Q: What does r²SCAN give for trigonal intermetallic Sc2MgHf2 in P-3m1, trigonal?
A: The width of the photon-energy range with hyperbolic dispersion is 0.00 eV and the average interband ε₂ between 800 and 2500 nm is 44.

Task: estimate the r²SCAN result for ZrV5Mo6 in Immm.
Answer: width of the photon-energy range with hyperbolic dispersion 0.00 eV and average interband ε₂ between 800 and 2500 nm 43

Q: What does r²SCAN give for orthorhombic intermetallic LaZn7Al5 in Imm2, orthorhombic?
A: The width of the photon-energy range with hyperbolic dispersion is 0.00 eV and the average interband ε₂ between 800 and 2500 nm is 72.

Q: What does r²SCAN+rVV10 give for monoclinic La4PCl5 in C2/m, monoclinic?
A: The width of the photon-energy range with hyperbolic dispersion is 0.67 eV and the average interband ε₂ between 800 and 2500 nm is 9.0.

Task: estimate the r²SCAN result for orthorhombic BaCa2Al2Ge2 (barium calcium aluminum germanide) in Immm, orthorhombic.
Answer: width of the photon-energy range with hyperbolic dispersion 0.38 eV and average interband ε₂ between 800 and 2500 nm 7.6

Task: estimate the r²SCAN result for tetragonal intermetallic Sc4Pd5Zn in P4/mmm, tetragonal.
Answer: width of the photon-energy range with hyperbolic dispersion 0.00 eV and average interband ε₂ between 800 and 2500 nm 28

Q: What does r²SCAN give for monoclinic intermetallic Ca4RhGa in C2/c, monoclinic?
A: The width of the photon-energy range with hyperbolic dispersion is 0.00 eV and the average interband ε₂ between 800 and 2500 nm is 39.

Task: estimate the r²SCAN result for tetragonal intermetallic MgPd2Zn2 in P4/mbm, tetragonal.
Answer: width of the photon-energy range with hyperbolic dispersion 0.03 eV and average interband ε₂ between 800 and 2500 nm 26

Q: What does r²SCAN+rVV10 give for orthorhombic BiSn2Te3 (bismuth tin telluride) in Immm, orthorhombic?
A: The width of the photon-energy range with hyperbolic dispersion is 0.00 eV and the average interband ε₂ between 800 and 2500 nm is 48.

Task: estimate the r²SCAN result for monoclinic intermetallic CuAgZn in C2/m, monoclinic.
Answer: width of the photon-energy range with hyperbolic dispersion 0.00 eV and average interband ε₂ between 800 and 2500 nm 13

Task: estimate the r²SCAN result for orthorhombic intermetallic Y2Al3 in Cmce, orthorhombic.
Answer: width of the photon-energy range with hyperbolic dispersion 0.00 eV and average interband ε₂ between 800 and 2500 nm 31

Task: estimate the r²SCAN result for orthorhombic intermetallic Rh5Al in Cmmm, orthorhombic.
Answer: width of the photon-energy range with hyperbolic dispersion 0.00 eV and average interband ε₂ between 800 and 2500 nm 87

Q: What does r²SCAN give for monoclinic intermetallic Y3Ni2Cu4 in C2/m, monoclinic?
A: The width of the photon-energy range with hyperbolic dispersion is 0.00 eV and the average interband ε₂ between 800 and 2500 nm is 39.

Q: What does r²SCAN give for tetragonal Ca2MgPd3Ge4 (calcium magnesium palladium germanide) in P-4m2, tetragonal?
A: The width of the photon-energy range with hyperbolic dispersion is 0.00 eV and the average interband ε₂ between 800 and 2500 nm is 32.

Task: estimate the r²SCAN result for tetragonal intermetallic MgNi3Al2 in P4/mmm, tetragonal.
Answer: width of the photon-energy range with hyperbolic dispersion 0.00 eV and average interband ε₂ between 800 and 2500 nm 22

Task: estimate the r²SCAN result for CuAuIn2 in Amm2.
Answer: width of the photon-energy range with hyperbolic dispersion 0.00 eV and average interband ε₂ between 800 and 2500 nm 50